LaBaS₂F [P4/nmm] / HSE06 / calculated band-gap energy: 1.35 eV
C₉H₅N [P1̄] / HSE06+D3(BJ) / calculated band-gap energy: 3.87 eV
TiNiSi-type CoMnSi, -2% uniaxial strain along [010] / TM / net spin moment: 1.22 Bohr magnetons per atom
Rh₄Ti₄Sb₃As [P4̄3m] / PBEsol / volume: 18.1 Å³ per atom
BeTl2PbTe4 [Fmm2] / PET-OMat-S (machine-learned potential) / formation energy from the elements: -0.20 eV per atom
magnesium cadmium zinc selenide Mg₂Cd₃ZnSe₆ [P2/m] / mBJ / calculated band-gap energy: 0.74 eV
Nb-Ru compound Nb₂Ru₃ [I4/mmm], on the lattice of V2Ru3 / PBEsol / electronic DOS in a window of about ±0.2 eV centered on the Fermi energy: 0.956 states/eV per atom
Ti-Ir compound TiIr [P4/mmm], +0.8% uniaxial strain along [110] / r2SCAN / average lateral strain: -0.290 %
TaMo3 [Immm], +2% uniaxial strain along [001], other dimensions held / EAM (force field) / strain energy E_s: 7.488 meV/atom / uniaxial stress (+ tensile, − compressive): 7.314 GPa
BiSeBr [P2₁/m], on the lattice of BiSeI / r2SCAN+D3(BJ) / photon energy at which the absorption coefficient reaches 10 μm⁻¹: 2.760 eV / 589 nm reflectivity: 27.12 % / 589 nm refractive index: 3.173 / Im(ñ) at 589 nm: 0.045 / 193 nm refractive index: 0.314 / Im(ñ) at 193 nm: 1.638
CdCu₂GeSeS₃ [P1] / r2SCAN / unit-cell parameter a: 5.463 Å / lattice parameter b: 5.486 Å / unit-cell parameter c: 6.705 Å / D_calc: 4.898 g/cm^3 / nearest-neighbor distance averaged over all atoms: 2.322 Å
Ca-Ag-Sn compound Ca₃Ag₂Sn [P4/mmm] / r2SCAN / bulk modulus: 41 GPa
Eu₂O₂Se [P3̄m1] / PBEsol+SOC / electronic DOS in a window of about ±0.2 eV centered on the Fermi energy: 1.923 states/eV per atom / maximum atom-resolved spin moment: 6.063 μ_B / magnitude of the largest atomic orbital magnetic moment: 0.922 μ_B
magnesium ruthenium cobalt carbide MgRuCo₂C [P4/mmm], -3% biaxial strain in the (001) plane / PBEsol / lattice strain perpendicular to the (001) planes: 1.244 %
lithium magnesium iodide Li₂MgI₄ [Cmmm] / PBEsol / volume: 29.4 Å³ per atom
Hg₂CdS₂Se [R3m] / vdW-DF-cx / bulk modulus: 56 GPa
Ir-Rh compound IrRh₃ [Pm3̄m] / HSE06 / electronic DOS in a window of about ±0.2 eV centered on the Fermi energy: 0.759 states/eV per atom / Fermi velocity averaged over the Fermi surface: 7.676 10⁵ m/s
silver copper indium selenide AgCuIn₂Se₄ [I4̄2m] / PBEsol / formation energy from the elements: -0.39 eV per atom
CuInF4 [P-43m], at 4 GPa / LDA / volume: 15.2 Å³ per atom
MnGeF₆ [P1̄] / PBEsol / calculated band-gap energy: 2.01 eV
C₈H₆I₄ [P1̄], at 1.5 GPa / LDA / volume: 14.4 Å³ per atom
BiInSr₂O₂Te₃ [Cm] / PBEsol / volume: 26.9 Å³ per atom
Ge₃S₄Te₂ [P3̄m1] / rev-vdW-DF2 / formation energy from the elements: -0.18 eV per atom
Ca-Y-Cu-Ga compound CaYCu₂Ga [Imm2] / r2SCAN / D_calc: 5.464 g/cm^3 / nearest-neighbor distance averaged over all atoms: 2.711 Å / unit-cell parameter a: 4.295 Å / lattice parameter b: 5.301 Å / unit-cell parameter c: 8.698 Å / Cu-site bond length averaged over the 10 nearest neighbours: 2.847 Å